compound  symmetry  system  functional  remark  pair binding energy (negative = bound) [eV]
Ag3CdBi8S15  P1  close pair  DFT-HSE06  doubtful: it includes the strain energy of another functional's geometry  0.106